| crystal | case | method | remark | log10(θ) at adsorption-desorption equilibrium for the intact molecule, 250 °C, reactions ignored |
|---|---|---|---|---|
| methylated amorphous SiO2 (a model of SiOCH), with 2.8 Si-CH3 and 1.4 OH per nm² | bis(ethylcyclopentadienyl)ruthenium adsorbed on a full inhibitor layer of bis(dimethylamino)dimethylsilane (bound by SiMe2(NMe2)2 + H* → SiC4H12N* + C2H7N; 0.7 per nm²), 1.45 nm² cell, gas at 10 Pa | transition-state theory on ωB97M-V//r²SCAN+rVV10 | not checked against measurements; one patch of a glass that a learned potential made; the slab may have a lower form; with estimated vibrations | -6.7 |
| a-Si$_3$N$_4$ surface bearing 4.3 NH$_2$ groups and 4.3 NH groups per nm² | bis(ethylcyclopentadienyl)ruthenium adsorbed on a full inhibitor layer of CF3COOH (bound by CF3COOH + NH2* → C2O2F3* + NH3; 3.4 per nm²), 1.16 nm² cell, gas at 10 Pa | transition-state theory on r²SCAN+rVV10 | not checked against measurements; one patch of a glass that a learned potential made; the slab has a lower form; with estimated vibrations | -7.6 |
| W(110) with a (2×1) overlayer of 0.5 ML O in threefold hollow sites | tetrakis(dimethylamido)hafnium adsorbed, 1.13 nm² cell, gas at 10 Pa | transition-state theory on rev-vdW-DF2//r²SCAN+rVV10 | not checked against measurements; the adsorbed molecule has a nearly broken bond | 0.0 |